Calculated properties

CuZn (Pm-3m), on the lattice of AuZn / DFT-r2SCAN / near-Fermi-level density of states (DOS, window half-width ≈ 0.2 eV): 0.271 states/eV per atom / mean magnitude of the group velocity on the Fermi surface: 12.97 10⁵ m/s